Q: What does rev-vdW-DF2//r2SCAN+rVV10 give for a neutral Se atom on P's site in clean InP(001)-2×4 with mixed dimers (2.77 nm² cell) (remark: r2SCAN+rVV10 missed its lab check; the reference's carrier lies at the surface, so it depends on that one's depth)?
A: The segregation energy from the seventh atomic layer to the top atomic layer, negative if favourable is -0.67 eV, the segregation energy from the seventh atomic layer to the third atomic layer (negative if favourable) is -0.43 eV and the seventh-to-fifth-layer segregation energy, negative if favorable is -0.09 eV.